Within r2SCAN+U+rVV10, MnMo$_{2}$O$_{8}$ [P$\bar{1}$] is found to have a number of 3d electrons per manganese atom in filled states of 4.7, a barycentre of the filled part of the Mn 3d band referenced to the valence band edge E$_{v}$ of -3.81 eV, a number of 4d electrons per molybdenum atom in filled states of 3.3, a barycentre of the filled part of the Mo 4d band referenced to the valence band edge E$_{v}$ of -3.85 eV, a number of 2p electrons per oxygen atom in filled states of 4.7 and a barycentre of the filled part of the O 2p band referenced to the valence band edge E$_{v}$ of -2.42 eV.

Within r2SCAN + SOC, CsSrScF$_{6}$ [Imma] is found to have a spin-orbit-induced spin splitting in the valence band of 0.00 meV, a valence-band spin-splitting strength α$_{v}$ of 0.00 eV Å, a spin-orbit-induced spin splitting in the conduction band of 0.00 meV and a coefficient α of the linear-in-k spin splitting in the conduction band of 0.00 eV Å.

TaNb$_{14}$Sn [P4/mmm] was studied in DFT-r2SCAN, where its cell volume per atom equals 18.3 Å^3/atom.

YScPd$_{4}$Al$_{2}$ [P$\bar{6}$m2] was studied in DFT-r2SCAN, where its DOS at E$_{F}$ equals 0.57 per eV per atom.